formula	symmetry	system	theory	result
CuIrS2	P2_1/m	Ti replacing Ir (Ti_Ir), 1 of 8 replaced	HSE06 hybrid DFT	computed gap between filled and empty levels 1.534 eV; net spin moment of the cell 1 μB; largest spin moment on one atom 0.875 μB
Ge13Si	R3	Sn replacing Ge (Sn_Ge) (site 5 of 5), 1 of 52 replaced	DFT (PBEsol)	computed gap between filled and empty levels 0.067 eV
RbMgSbBr6	P312	Te replacing Br (Te_Br), with 16.7% tellurium	PBEsol+D3(BJ)	computed gap between filled and empty levels 0.000 eV
InSeO3F	P2_1/m	As replacing O (As_O) (2-fold site), 1 of 12 replaced	PBEsol+D3	computed gap between filled and empty levels 0.769 eV
magnesium acetylide (MgC2)	P4_2/mnm	Au replacing Mg (Au_Mg), with 6.25% gold	HSE06 hybrid DFT	computed gap between filled and empty levels 1.462 eV; net spin moment of the cell 1 μB; largest spin moment on one atom 0.396 μB
Nb3S5	P1	Zr substituting for Nb (site 3 of 6), 1 in 12	r2SCAN meta-GGA	computed gap between filled and empty levels 0.000 eV
SrZnBiF	P4/nmm	-	r2SCAN meta-GGA	computed gap between filled and empty levels 0.099 eV
ScInN2	C2/c	neutral N self-interstitial (N_i), supercell size: 32 atoms	HSE06 hybrid DFT	computed gap between filled and empty levels 1.035 eV; net spin moment of the cell 1 μB; largest spin moment on one atom 0.204 μB
magnesium metagermanate ilmenite	-	Ru replacing Ge (Ru_Ge), 1 of 8 replaced	HSE06 hybrid DFT	computed gap between filled and empty levels 2.314 eV; net spin moment of the cell 2 μB; largest spin moment on one atom 1.621 μB
BaHgSe2	Pmc2_1	Cl replacing Se (Cl_Se) (site 4 of 4), 1 of 16 replaced	DFT (PBEsol)	computed gap between filled and empty levels 0.000 eV
Cu2CdGeS2Se2	C2	Zn replacing Cd (Zn_Cd), 1 of 4 replaced	DFT (PBEsol)	computed gap between filled and empty levels 0.066 eV
atokite (Pd3Sn)	-	Ag replacing Pd (Ag_Pd), 1 of 24 replaced	HSE06 hybrid DFT	computed gap between filled and empty levels 0.000 eV